{"formula": "tetragonal B₃N₂P", "sg": "I4̄m2", "xc": "GFN1-xTB (tight binding)", "remark": "doubtful", "reciprocal of the direction-averaged inverse hole effective mass [m_0]": 0.464}
{"formula": "ZrPd", "sg": "P4/nmm", "xc": "PBEsol+SOC", "remark": "without LO-TO splitting", "ω_max(Γ) [1/cm]": 211}
{"formula": "orthorhombic NaIn₂Br₃ (sodium indium bromide)", "sg": "Immm", "xc": "r2SCAN+rVV10", "volume per atom [Å3/atom]": 31.8}
{"formula": "BAl3Sb4", "sg": "R3m", "xc": "r²SCAN", "remark": "without LO-TO splitting", "ω_max(Γ) [1/cm]": 544}